First-principles data

AgCu5Zn4 (space group P4/mmm), (110) surface, 6.2 Å film | HSE06 (remark: doubtful: it includes the strain energy of another functional's geometry) | surface energy per unit area: 1.11 J/m²
InKS (space group Cmcm), (001)-oriented surface, 15.0 Å thick | HISS (remark: doubtful: it includes the strain energy of another functional's geometry) | surface energy per unit area: 0.20 J/m²
Mg3Y3Cu2Ga (space group P-62m), (10-10) surface, 12.9 Å film | PBEsol | surface energy per unit area: 1.28 J/m²
Co4Pt5Ni4 (space group I4/m), (100) surface, 9.4 Å film | EAM (force field) | surface energy per unit area: 2.46 J/m²
Al₃PdCo₂ (space group P4/mmm), (110)-oriented surface, 4.0 Å thick | SevenNet-l3i5 (machine-learned potential) | surface energy per unit area: 1.67 J/m²
Zn₂Pb₃S₂Te₃ (space group Cm), (010)-oriented surface, 8.2 Å thick | r2SCAN+rVV10 (remark: doubtful: it includes the strain energy of another functional's geometry) | surface energy per unit area: 0.39 J/m²
Ni₂IrSc₄ (space group R3̄m), (0001)-oriented surface, 7.2 Å thick | mBEEF (remark: doubtful: it includes the strain energy of another functional's geometry) | surface energy per unit area: 1.01 J/m²
BiSrLi (space group Pnma), (100)-oriented surface, 16.2 Å thick | r2SCAN+D4 (remark: doubtful: the cells may differ in a second way, such as a distortion that only some of them made, so their differences needn't come from the stated change) | surface energy per unit area: 0.85 J/m²
Re₄YSi₂ (space group P4₂/mnm), (001)-oriented surface, 10.3 Å thick | HSE06 (remark: doubtful: it includes the strain energy of another functional's geometry) | surface energy per unit area: 3.04 J/m²
Sn₄AuPt₂ (space group R3̄m), (101̄1)-oriented surface, 11.3 Å thick | HSE06 (remark: doubtful: it includes the strain energy of another functional's geometry) | surface energy per unit area: 0.69 J/m²
Zn₃CuPt (space group C2/c), (001)-oriented surface, 4.3 Å thick | r2SCAN+SOC (remark: doubtful: it includes the strain energy of another functional's geometry) | surface energy per unit area: 1.14 J/m²
ZnPt₃V₂ (space group P4/mmm), (110)-oriented surface, 5.8 Å thick | BLYP (remark: doubtful: it includes the strain energy of another functional's geometry) | surface energy per unit area: 1.67 J/m²